Simulation summary

We ran DFT-PBEsol on the (11-20) surface of CSi7 (P3m1) (slab thickness = 7.3 Å) and found that its mean distance to the nearest neighbour is 2.148 Å, its distance between the film's outermost nuclei is 6.423 Å and its shortest distance between two atoms is 1.802 Å.
We ran PET-OMat-S (machine-learned potential) on the (11-20) surface of SnPbSSe (P3m1) (slab thickness = 6.1 Å) and found that its surface energy is 0.32 J/m².
We ran DFT-PBE on the (110) surface of VMn2Si (Fm-3m) (5.9 Å film) (remark: doubtful) and found that its work function is 4.47 eV.
We ran AM05 on a neutral Ca monovacancy (VCa) in EuGe2-type calcium disilicide (27-site supercell) and found that its density of states within about 0.4 eV of the Fermi level is 0.249 states/eV per atom.